1. BeCN2 (I-42d), +1.5% biaxial strain in the (001) plane: DFT (r2SCAN) hole effective mass (harmonic mean over directions) 1.844 m_0, strain-induced change in total energy 1.229 meV atom⁻¹, average in-plane stress (tensile positive) 1.789 GPa
2. NbTaGe (I4/mmm, #139): hybrid DFT (HSE06) K<sub>0</sub> 190 GPa
3. HfTiFe3Sb2 (R3m): LDA (VWN) (remark: doubtful) electron effective mass 2.41 m_0
4. BiHf<sub>5</sub>N<sub>4</sub> (C2/m, #12): DFT (r2SCAN) average nearest-neighbor distance at the 6-coordinate Bi site 3.135 Å